DFT-r2SCAN run on MgSc2Cl6 (space group Fdd2) finished: formation energy = -2.13 eV per atom